Q: What does HSE give for a missing tungsten atom neighboring a missing tungsten atom (v<sub>W</sub>–v<sub>W</sub>) in 2H-WSe<sub>2</sub> (remark: the host may rearrange around v_W–v_W(-1); another spin is within 0.1 eV)?
A: The total magnetization for charge state q = -1 is 1 Bohr magnetons.

Q: What does r²SCAN give for the (101) surface plane of Y<sub>6</sub>GaAl<sub>2</sub> [#71] (top layer half a layer of Ga, then Y)?
A: The surface formation energy is 1.20 J/m2.

Task: estimate the r²SCAN result for the (111) surface plane of cubic spinel Ge<sub>3</sub>N<sub>4</sub> (top layer half a layer of Ge, then Ge and 4 N).
Answer: surface formation energy 2.59 J/m2

Q: What does HSE give for a substitutional aluminum impurity at the boron site neighboring a substitutional carbon impurity at the boron site (Al<sub>B</sub>–C<sub>B</sub>) in h-BN (remark: some electrons of Al_B–C_B(-2) may be the host's own; the host may rearrange around Al_B–C_B(-2); some electrons of Al_B(-2) may be the host's own)?
A: The binding energy E<sub>b</sub> (positive if bound) for E<sub>F</sub> at the CBM is 0.12 eV.

Task: estimate the r²SCAN result for the (100) surface plane of Ca<sub>3</sub>Tl [#225] (top layer half a layer of Ca, then CaTl).
Answer: surface formation energy 0.36 J/m2

Q: What does r²SCAN give for the (20-1) surface of Pr2Ni5B4 [C2/m] (ending in B over Pr)?
A: The azimuthally averaged tensile surface stress is 2.3 N/m.

Q: What does r2SCAN+rVV10 give for Cu<sub>2</sub>WS<sub>4</sub> [#111]?
A: The E<sub>exf</sub> is 17.5 meV/Å², the layer exfoliation energy (ΔE<sub>exf</sub>) is 72 meV/atom and the interlayer binding energy for an energetically more favourable stacking is 19.1 meV/Å².

Task: estimate the r²SCAN result for the (01-12) surface of CaFe2Ti2(PO4)6 [R3] (ending in CaO (out of CaO3) over O and, on the other side, ending in 2 O (out of CaO3) over O).
Answer: avg. surface energy γ<sub>s</sub> 0.66 J/m2, occupied surface-state level above the bulk VBM 0.37 eV and half the trace of the mean surface stress tensor (tensile positive) 0.3 N/m

Task: estimate the r²SCAN result for the (10-10) surface plane of LaCo<sub>3</sub>Ga<sub>2</sub> [#191] (top layer 2 Co, then 2 Ga).
Answer: work function Φ 4.12 eV

Q: What does r²SCAN give for a substitutional magnesium impurity at the hafnium site neighboring a substitutional silicon impurity at the hafnium site (Mg<sub>Hf</sub>–Si<sub>Hf</sub>) in polar orthorhombic HfO<sub>2</sub> [#29] (remark: the host may rearrange around Mg_Hf–Si_Hf(0))?
A: The E(0/-2) - E<sub>VBM</sub> is 0.92 eV.

Task: estimate the r2SCAN+rVV10 result for the (100) surface of K2PdBr4 [P4/mmm] (ending in half a plane of K over 2 Br, from the bulk band edges).
Answer: VBM depth below vacuum 4.78 eV

Task: estimate the r2SCAN on a learned potential's paths result for B migration by the vacancy mechanism in cubic BAs [F-43m] (charge: 3, path: the easiest).
Answer: migration barrier E<sub>m</sub> 3.46 eV

Task: estimate the r2SCAN+rVV10 result for the (-111) surface plane of C<sub>20</sub>H<sub>12</sub>FeN<sub>8</sub>Pd [#2] (top layer H, then H (out of CH), half a layer of N, half a layer of C, C, half a layer of N, C (out of CH), CH<sub>2</sub> and C).
Answer: calculated surface band gap 1.50 eV

Q: What does r²SCAN give for the (001) surface plane of La<sub>2</sub>PdGa<sub>7</sub> [#99] (top layer half a layer of La, then Ga)?
A: The work function Φ is 2.85 eV.

Task: estimate the HSE result for the (101) surface plane of high-temperature tetragonal La<sub>2</sub>NiO<sub>4</sub> (top layer NiO, then O, from the bulk band edges).
Answer: conduction band minimum below the vacuum level 2.41 eV

Q: What does HSE give for the (100) surface of ZnNbO3F [C2/m] (ending in O over Zn, from the bulk band edges)?
A: The conduction band minimum below the vacuum level is 2.91 eV.